Simulation summary

a single W adatom on one layer of pseudomorphic Nb on W(110) was studied in transition-state theory on RPBE with r2SCAN+rVV10's prefactor (remark: not checked against measurements; functionals disagree on its spin; the added element's arrangement is assumed), where its jump rate per path along the easiest diffusion direction at 25 °C equals 71000 s⁻¹, its jump rate per path along the easiest diffusion direction at 100 °C equals 2.1e+06 s⁻¹, its jump rate per path along the easiest diffusion direction at 250 °C equals 9.9e+07 s⁻¹ and its jump rate per path along the easiest diffusion direction at 400 °C equals 8.4e+08 s⁻¹.
a single Mo adatom on Cu(100) with Ti in a quarter of its top layer was studied in transition-state theory on RPBE (remark: not checked against measurements; the adatom is metastable, as it's lower once it enters or rearranges the surface; the added element's arrangement is assumed; the prefactor is assumed, and may be tenfold off), where its jump rate per path along the easiest diffusion direction at 25 °C equals 400 s⁻¹, its jump rate per path along the easiest diffusion direction at 100 °C equals 56000 s⁻¹, its jump rate per path along the easiest diffusion direction at 250 °C equals 1.7e+07 s⁻¹ and its jump rate per path along the easiest diffusion direction at 400 °C equals 4.3e+08 s⁻¹.
Within transition-state theory on RPBE with PBEsol's prefactor, a single copper adatom on Ru(0001) whose surface layer is a quarter Co (remark: not checked against measurements; the added element's arrangement is assumed) is found to have a jump rate per path along the easiest diffusion direction at 25 °C of 3.2e+10 s⁻¹ and a jump rate per path along the easiest diffusion direction at 100 °C of 7.5e+10 s⁻¹.
an adsorbed Ru monomer on compressively strained Ti(0001) (1.5%, biaxial) was studied in transition-state theory on PBEsol (remark: not checked against measurements; the program warned about an electronic state), where its jump rate per path along the easiest diffusion direction at 25 °C equals 5.1e+06 s⁻¹, its jump rate per path along the easiest diffusion direction at 100 °C equals 7e+07 s⁻¹, its jump rate per path along the easiest diffusion direction at 250 °C equals 1.4e+09 s⁻¹ and its jump rate per path along the easiest diffusion direction at 400 °C equals 7.3e+09 s⁻¹.
a lone Cu adatom on two epitaxial Nb monolayers strained to the in-plane lattice of the underlying Ta(110) was studied in transition-state theory on RPBE with r2SCAN+rVV10's prefactor (remark: not checked against measurements; the added element's arrangement is assumed), where its jump rate per path along the easiest diffusion direction at 25 °C equals 1.1e+08 s⁻¹, its jump rate per path along the easiest diffusion direction at 100 °C equals 7e+08 s⁻¹, its jump rate per path along the easiest diffusion direction at 250 °C equals 5.8e+09 s⁻¹ and its jump rate per path along the easiest diffusion direction at 400 °C equals 1.9e+10 s⁻¹.
Within transition-state theory on r2SCAN+rVV10, a lone Pt adatom on TiN(111) with O filling all the sites that the next N layer would occupy (remark: this method missed its lab check on barriers; the adatom is metastable, as it's lower once it enters or rearranges the surface; an idealized termination) is found to have a jump rate per path along the easiest diffusion direction at 25 °C of 2.6e+07 s⁻¹, a jump rate per path along the easiest diffusion direction at 100 °C of 3.4e+08 s⁻¹, a jump rate per path along the easiest diffusion direction at 250 °C of 6.4e+09 s⁻¹ and a jump rate per path along the easiest diffusion direction at 400 °C of 3.2e+10 s⁻¹.
an isolated Ru adatom on F-covered Si(111) (F bound 1:1 to the top-layer Si atoms) was studied in transition-state theory on rev-vdW-DF2 (remark: the same calculation in r2SCAN+rVV10 missed its lab check on barriers; it lies within the top layers, so is no ordinary adatom; an idealized termination; the prefactor is assumed, and may be tenfold off), where its jump rate per path along the easiest diffusion direction at 25 °C equals 2.8e-18 s⁻¹, its jump rate per path along the easiest diffusion direction at 100 °C equals 4.4e-12 s⁻¹, its jump rate per path along the easiest diffusion direction at 250 °C equals 5.6e-05 s⁻¹ and its jump rate per path along the easiest diffusion direction at 400 °C equals 0.51 s⁻¹.
a single Pt adatom on Pt(111) under 1.5% of biaxial compression was studied in transition-state theory on PBEsol with r2SCAN+rVV10's prefactor (remark: not checked against measurements), where its jump rate per path along the easiest diffusion direction at 25 °C equals 1.1e+07 s⁻¹, its jump rate per path along the easiest diffusion direction at 100 °C equals 1.2e+08 s⁻¹, its jump rate per path along the easiest diffusion direction at 250 °C equals 2e+09 s⁻¹ and its jump rate per path along the easiest diffusion direction at 400 °C equals 9.4e+09 s⁻¹.
a single tungsten adatom on Mo(110) whose surface layer is a quarter In was studied in transition-state theory on PBEsol with r2SCAN+rVV10's prefactor (remark: not checked against measurements; the added element's arrangement is assumed), where its jump rate per path along the easiest diffusion direction at 25 °C equals 1e-25 s⁻¹, its jump rate per path along the easiest diffusion direction at 100 °C equals 4.4e-18 s⁻¹, its jump rate per path along the easiest diffusion direction at 250 °C equals 2.1e-09 s⁻¹ and its jump rate per path along the easiest diffusion direction at 400 °C equals 0.00014 s⁻¹.
a Fe adatom on Ag(111) was studied in transition-state theory on PBEsol with r2SCAN+rVV10's prefactor (remark: the same calculation in r2SCAN+rVV10 missed its lab check on barriers; only a scale, as the barrier is under 3 kT), where its jump rate per path along the easiest diffusion direction at 100 °C equals 1.7e+11 s⁻¹, its jump rate per path along the easiest diffusion direction at 250 °C equals 3.5e+11 s⁻¹ and its jump rate per path along the easiest diffusion direction at 400 °C equals 5.2e+11 s⁻¹.
a single Co atom adsorbed on a pseudomorphic Cu single layer on Co(0001) was studied in transition-state theory on r2SCAN+rVV10 with RPBE's prefactor (remark: not checked against measurements; the added element's arrangement is assumed; only a scale, as the barrier is under 3 kT), where its jump rate per path along the easiest diffusion direction at 25 °C equals 9.5e+11 s⁻¹, its jump rate per path along the easiest diffusion direction at 100 °C equals 1.1e+12 s⁻¹, its jump rate per path along the easiest diffusion direction at 250 °C equals 1.3e+12 s⁻¹ and its jump rate per path along the easiest diffusion direction at 400 °C equals 1.4e+12 s⁻¹.
a F adatom on Ni(111) was studied in transition-state theory on RPBE (remark: the same calculation in r2SCAN+rVV10 missed its lab check on barriers), where its jump rate per path along the easiest diffusion direction at 25 °C equals 4.9e+10 s⁻¹ and its jump rate per path along the easiest diffusion direction at 100 °C equals 1.2e+11 s⁻¹.
a single Ru adatom on S-covered Ir(111) (θ_S = 0.25 ML) was studied in transition-state theory on PBEsol (remark: not checked against measurements; functionals disagree on its spin; the added element's arrangement is assumed; the prefactor is assumed, and may be tenfold off), where its jump rate per path along the easiest diffusion direction at 25 °C equals 55 s⁻¹, its jump rate per path along the easiest diffusion direction at 100 °C equals 11000 s⁻¹, its jump rate per path along the easiest diffusion direction at 250 °C equals 5.5e+06 s⁻¹ and its jump rate per path along the easiest diffusion direction at 400 °C equals 1.8e+08 s⁻¹.
Within transition-state theory on RPBE with rev-vdW-DF2's prefactor, a single F_ad on clean W₂N(001) (β-Mo₂N type, tetragonal) (remark: the same calculation in r2SCAN+rVV10 missed its lab check on barriers; the surface is metastable, as it has a lower form) is found to have a jump rate per path along the easiest diffusion direction at 25 °C of 7.5 s⁻¹, a jump rate per path along the easiest diffusion direction at 100 °C of 1700 s⁻¹, a jump rate per path along the easiest diffusion direction at 250 °C of 840000 s⁻¹ and a jump rate per path along the easiest diffusion direction at 400 °C of 2.6e+07 s⁻¹.
Within transition-state theory on RPBE with rev-vdW-DF2's prefactor, one F adatom on pristine θ-TaN(0001) with Ta termination (remark: the same calculation in r2SCAN+rVV10 missed its lab check on barriers) is found to have a jump rate per path along the easiest diffusion direction at 25 °C of 2.2e+06 s⁻¹, a jump rate per path along the easiest diffusion direction at 100 °C of 4.3e+07 s⁻¹, a jump rate per path along the easiest diffusion direction at 250 °C of 1.3e+09 s⁻¹ and a jump rate per path along the easiest diffusion direction at 400 °C of 8.6e+09 s⁻¹.
Within transition-state theory on rev-vdW-DF2 with r2SCAN+rVV10's prefactor, a single Ru adatom on graphene under 3% of biaxial tension (remark: the same calculation in r2SCAN+rVV10 missed its lab check on barriers) is found to have a jump rate per path along the easiest diffusion direction at 25 °C of 5.8 s⁻¹, a jump rate per path along the easiest diffusion direction at 100 °C of 1600 s⁻¹, a jump rate per path along the easiest diffusion direction at 250 °C of 1e+06 s⁻¹ and a jump rate per path along the easiest diffusion direction at 400 °C of 3.6e+07 s⁻¹.
Within transition-state theory on rev-vdW-DF2 with r2SCAN+rVV10's prefactor, a single Mn adatom on monolayer WSe₂ (remark: the same calculation in r2SCAN+rVV10 missed its lab check on barriers; only a scale, as the barrier is under 3 kT) is found to have a jump rate per path along the easiest diffusion direction at 100 °C of 2.1e+11 s⁻¹, a jump rate per path along the easiest diffusion direction at 250 °C of 4.7e+11 s⁻¹ and a jump rate per path along the easiest diffusion direction at 400 °C of 7.3e+11 s⁻¹.